Crystal; System; Method; Remark; ΔH(298 K) of reaction [eV]
reaction 1/2 [RuCl2(CO)3]2(g) + SiH4(g) → Ru(s) + SiCl2(g) + 3 CO(g) + 2 H2(g); -; CCSD(T) with measured sublimation enthalpies; -; 2.07
reaction Ir(acac)(CO)2(g) + N2H4(g) → Ir(s) + 1/2 C2H4(g) + 2 HCN(g) + 4 CO(g) + 7/2 H2(g); acac: acetylacetonate; ωB97M(2) with measured sublimation enthalpies; the same calculation in ωB97M-V missed its lab check; 5.08
net deposition reaction TiCl4 (g) + 4⁄3 Si3H8 (g) -> TiSi2 (s) + 2 SiCl2 (g) + 16⁄3 H2 (g); -; CCSD(T) with measured sublimation enthalpies and rev-vdW-DF2's formation energy of the solid; -; 1.56
the reaction AlH3(N(CH3)3)(g) + MoO2Br2(g) → Mo(s) + 1/2 AlBr3(g) + 1/2 AlBr(g) + HCN(g) + 2 CO(g) + 11/2 H2(g); -; ωB97M(2) with measured sublimation enthalpies; the same calculation in ωB97M-V missed its lab check; 3.24